| compound | system | functional | remark | result |
|---|---|---|---|---|
| amorphous In-Ga-Zn oxide (In:Ga:Zn = 5:1:3) | O atom (bonded to 1 In, 1 Ga and 2 Zn; 3.12 Å from the defect) at interstitial H (charge +1; as a hydroxyl; nearest metals Zn at 2.4 Å, In at 2.5 Å, In at 2.8 Å, In at 3.0 Å and In at 3.1 Å) | r2SCAN | such values missed their lab check; a learned potential made the glass | quadrupole coupling C_Q of ¹⁷O -1.70 MHz; field-gradient asymmetry η 0.23 |
| amorphous form of InGaZnO₄ | O atom (bonded to 3 In; 3.41 Å from the defect) at interstitial H (charge -1; as H on metal; nearest metals Ga at 1.8 Å, In at 2.0 Å, Zn at 2.3 Å, Ga at 2.9 Å and In at 3.2 Å) | HSE06 on r2SCAN geometries | such values missed their lab check; a learned potential made the glass; usually not the lowest form at this charge; includes a lasting rearrangement of the glass | quadrupole coupling C_Q of ¹⁷O 5.05 MHz |
| amorphous In-Ga-Zn oxide (In:Ga:Zn = 1:1:4) | O atom (bonded to 2 In and 1 Ga; 3.54 Å from the defect) at interstitial H (charge -1; as a hydroxyl; nearest metals In at 2.4 Å, Zn at 2.5 Å, In at 2.6 Å, Zn at 2.6 Å and Ga at 3.5 Å) | LAK on r2SCAN geometries | such values missed their lab check; a learned potential made the glass; it may ionize in a larger cell; metals trap two of the electrons, and in HSE06 such forms are almost never as stable as charge +1 | quadrupole coupling C_Q of ¹⁷O 3.93 MHz |
| amorphous form of In₂O₃ | O atom (bonded to 3 In; 1.93 Å from the defect) at an O vacancy (charge +2; the missing O was bonded to 4 In; nearest metals In at 1.9 Å, In at 2.3 Å, In at 2.6 Å, In at 2.8 Å and In at 3.0 Å) | LAK on r2SCAN geometries | such values missed their lab check; a learned potential made the glass; the sign means little, as η is near 1 | quadrupole coupling C_Q of ¹⁷O 3.25 MHz |
| In-Ga-Zn oxide (amorphous, 2:1:2 metal atomic ratio) | O atom (bonded to 2 In and 1 Zn; 3.64 Å from the defect) at interstitial H (charge +1; as a hydroxyl; nearest metals In at 2.5 Å, In at 2.7 Å, In at 2.8 Å, Zn at 2.8 Å and In at 2.9 Å) | r2SCAN | such values missed their lab check; a learned potential made the glass; includes a lasting rearrangement of the glass | quadrupole coupling C_Q of ¹⁷O 5.80 MHz; field-gradient asymmetry η 0.45 |
| In-Ga-Zn oxide (amorphous, 1:2:1 metal atomic ratio) | O atom (bonded to 1 In, 2 Ga and 1 Zn; 2.64 Å from the defect) at interstitial H (charge +1; as a hydroxyl; nearest metals Ga at 2.4 Å, Ga at 2.4 Å, Zn at 2.4 Å, Ga at 2.7 Å and Zn at 2.9 Å) | LAK on r2SCAN geometries | such values missed their lab check; a learned potential made the glass | quadrupole coupling C_Q of ¹⁷O -3.32 MHz |
| In-Ga-Zn oxide (amorphous, 2:1:3 metal atomic ratio) | O atom (bonded to 1 In and 2 Zn; to 2 In and 2 Zn without the defect; 2.75 Å from the defect) at interstitial H (charge -1; as a hydroxyl; nearest metals Zn at 2.5 Å, Zn at 2.5 Å, Zn at 2.6 Å, In at 2.7 Å and In at 2.7 Å) | HSE06 on r2SCAN geometries | such values missed their lab check; a learned potential made the glass; metals trap two of the electrons, and in HSE06 such forms are almost never as stable as charge +1; includes a lasting rearrangement of the glass | quadrupole coupling C_Q of ¹⁷O 4.33 MHz |
| In-Ga-Zn oxide (amorphous, 4:1:1 metal atomic ratio) | O atom (bonded to 4 In; 3.20 Å from the defect) at an O vacancy holding two H (charge +2; as one H on metal and a hydroxyl; the missing O was bonded to 3 In and 1 Zn; nearest metals Zn at 1.9 Å, In at 2.1 Å, In at 2.2 Å, In at 2.4 Å and In at 3.6 Å) | r2SCAN | such values missed their lab check; a learned potential made the glass | quadrupole coupling C_Q of ¹⁷O -1.08 MHz; field-gradient asymmetry η 0.84 |
| In-Ga-Zn oxide (amorphous, 4:2:3 metal atomic ratio) | O atom (bonded to 3 In at 2.03 to 2.10 Å), defect-free, quenched sample 4 | HSE06 on r2SCAN geometries | such values missed their lab check; a learned potential made the glass | quadrupole coupling C_Q of ¹⁷O 5.49 MHz |
| amorphous oxide of In and Zn in the atomic ratio 1:1 | O atom (bonded to 3 In and 1 Zn; 3.42 Å from the defect) at an O vacancy holding one H (charge -1; as H on metal; the missing O was bonded to 3 In and 1 Zn; nearest metals In at 1.7 Å, In at 2.3 Å, In at 2.5 Å, In at 2.5 Å and Zn at 3.5 Å) | LAK on r2SCAN geometries | such values missed their lab check; a learned potential made the glass; it may ionize in a larger cell; metals trap two of the electrons, and in HSE06 such forms are almost never as stable as charge +1 | quadrupole coupling C_Q of ¹⁷O -1.38 MHz |
| In-Ga-Zn oxide (amorphous, 1:4:1 metal atomic ratio) | O atom (bonded to 1 In, 2 Ga and 1 Zn at 1.93 to 2.35 Å), defect-free, quenched sample 2 | r2SCAN with semicore states | such values missed their lab check; a learned potential made the glass | quadrupole coupling C_Q of ¹⁷O -2.05 MHz |
| In-Ga-Zn oxide (amorphous, 1:3:6 metal atomic ratio) | O atom (bonded to 1 In, 1 Ga and 1 Zn; 3.62 Å from the defect) at interstitial H (charge -1; as H on metal; nearest metals Ga at 1.6 Å, Ga at 2.3 Å, Zn at 2.6 Å, Zn at 3.1 Å and Zn at 3.3 Å) | LAK on r2SCAN geometries | such values missed their lab check; a learned potential made the glass; usually not the lowest form at this charge | quadrupole coupling C_Q of ¹⁷O 4.87 MHz |
| amorphous oxide of In and Ga in the atomic ratio 3:1 | O atom (neighbours Ga at 1.92 Å (which has 4 O), In at 2.15 Å (5 O), In at 2.22 Å (6 O), In at 2.23 Å (6 O); 2.71 Å from the defect) at an O vacancy holding one H (charge +1; as H on metal; the missing O was bonded to 2 In and 2 Ga; nearest metals Ga at 2.0 Å, In at 2.1 Å, Ga at 2.3 Å, In at 2.7 Å and Ga at 3.3 Å) | r2SCAN | such values missed their lab check; a learned potential made the glass | quadrupole coupling C_Q of ¹⁷O 2.33 MHz; field-gradient asymmetry η 0.70 |
| amorphous oxide of Ga and Zn in the atomic ratio 1:5 | O atom (bonded to 1 Ga and 2 Zn at 1.84 to 1.98 Å), defect-free, quenched sample 2 | LAK on r2SCAN geometries | such values missed their lab check; a learned potential made the glass | quadrupole coupling C_Q of ¹⁷O 3.76 MHz |
| amorphous Ga-Zn oxide (Ga:Zn = 1:1) | O atom (bonded to 2 Ga and 2 Zn at 1.87 to 2.12 Å), defect-free, quenched sample 1 | LAK on r2SCAN geometries | such values missed their lab check; a learned potential made the glass | quadrupole coupling C_Q of ¹⁷O -3.29 MHz |
| amorphous form of Ga₂O₃ | O atom (bonded to 4 Ga; 3.22 Å from the defect) at interstitial H (charge -1; as a hydroxyl; nearest metals Ga at 2.6 Å, Ga at 2.6 Å, Ga at 2.8 Å, Ga at 2.9 Å and Ga at 3.1 Å) | r2SCAN | such values missed their lab check; a learned potential made the glass; metals trap two of the electrons, and in HSE06 such forms are almost never as stable as charge +1; includes a lasting rearrangement of the glass | quadrupole coupling C_Q of ¹⁷O -3.62 MHz; field-gradient asymmetry η 0.84 |